Simulation summary

Task: estimate the r2SCAN result for LuInO3 (space group P63cm, #185) (remark: signs depend on the cell's orientation).
Answer: piezoelectric modulus d15 0.1 pC/N, piezoelectric modulus d31 -0.1 pC/N and piezoelectric modulus d33 -0.2 pC/N

Task: estimate the r2SCAN result for SrNbVO6 (space group P3, #143) (remark: signs depend on the cell's orientation).
Answer: piezoelectric modulus d11 -4.4 pC/N, piezoelectric modulus d14 -6.0 pC/N, piezoelectric modulus d15 11.1 pC/N, piezoelectric modulus d22 2.6 pC/N, piezoelectric modulus d31 0.6 pC/N and piezoelectric modulus d33 1.8 pC/N

Q: What does r²SCAN+rVV10 and r²SCAN give for HgCdS2 (space group Pmn21) (remark: signs depend on the cell's orientation)?
A: The piezoelectric modulus d15 is 25.0 pC/N, the piezoelectric modulus d24 is 23.5 pC/N, the piezoelectric modulus d31 is 8.5 pC/N, the piezoelectric modulus d32 is 7.1 pC/N and the piezoelectric modulus d33 is -14.6 pC/N.

Task: estimate the r2SCAN result for Mg2VO3(PO4) (space group Cm, #8) (remark: signs depend on the cell's orientation).
Answer: piezoelectric modulus d31 -5.4 pC/N, piezoelectric modulus d32 0.1 pC/N, piezoelectric modulus d33 3.2 pC/N and piezoelectric modulus d35 5.7 pC/N

Q: What does r2SCAN give for Zn2GeSe4 (space group I-4, #82) (remark: signs depend on the cell's orientation)?
A: The piezoelectric modulus d14 is 2.2 pC/N, the piezoelectric modulus d15 is 1.7 pC/N, the piezoelectric modulus d31 is 0.4 pC/N and the piezoelectric modulus d36 is 1.5 pC/N.

Q: What does r2SCAN give for KNaSnF6 (space group Pna21) (remark: signs depend on the cell's orientation)?
A: The piezoelectric modulus d15 is 6.4 pC/N, the piezoelectric modulus d24 is -0.3 pC/N, the piezoelectric modulus d31 is 6.5 pC/N, the piezoelectric modulus d32 is -3.7 pC/N and the piezoelectric modulus d33 is 1.2 pC/N.

Q: What does r2SCAN give for TaRuAs (space group F-43m, #216) (remark: signs depend on the cell's orientation)?
A: The piezoelectric modulus d14 is -4.7 pC/N.

Q: What does r²SCAN+U give for Zn2Mo3O8 (space group P63mc) (remark: signs depend on the cell's orientation)?
A: The piezoelectric modulus d15 is 2.2 pC/N, the piezoelectric modulus d31 is 0.4 pC/N and the piezoelectric modulus d33 is 0.1 pC/N.

Task: estimate the r2SCAN result for Ge2B2O5 (space group P1) (remark: signs depend on the cell's orientation).
Answer: piezoelectric modulus d21 0.3 pC/N, piezoelectric modulus d22 5.4 pC/N, piezoelectric modulus d23 0.0 pC/N, piezoelectric modulus d24 2.7 pC/N, piezoelectric modulus d25 -1.7 pC/N and piezoelectric modulus d26 -10.8 pC/N

Q: What does r2SCAN give for BeCN2 (space group I-4m2) (remark: signs depend on the cell's orientation)?
A: The piezoelectric modulus d15 is -6.0 pC/N and the piezoelectric modulus d31 is 2.1 pC/N.

Q: What does r²SCAN+rVV10 and r²SCAN give for MgAl2Te2Se2 (space group P1) (remark: signs depend on the cell's orientation)?
A: The piezoelectric modulus d31 is -1.5 pC/N, the piezoelectric modulus d32 is 1.7 pC/N, the piezoelectric modulus d33 is -0.1 pC/N, the piezoelectric modulus d34 is 1.9 pC/N, the piezoelectric modulus d35 is 0.5 pC/N and the piezoelectric modulus d36 is -7.4 pC/N.

Task: estimate the r²SCAN+U and HSE06 result for BaNiF5 (space group P212121, #19) (remark: signs depend on the cell's orientation).
Answer: piezoelectric modulus d14 3.3 pC/N, piezoelectric modulus d25 2.0 pC/N and piezoelectric modulus d36 1.8 pC/N